First-principles data

- AlAsOSi (space group P4/nmm): AM05 density of states within about 0.2 eV of the Fermi level 0.252 states/eV per atom
- Li6S2Se (space group I4/mmm), -0.75% biaxial strain in the (001) plane: PET-OMAD-S+D3(BJ) (machine-learned potential) volume 15 Å³ per atom